DFT results

* Mg solute at the Σ5(210)[001] STGB in fcc Cu, 1 solute atom per 0.86 nm²: DFT (PBEsol) (remark: the same calculation in r2SCAN missed its lab check) E_seg,min (from a bulk Cu substitutional site, negative if bound) -0.60 eV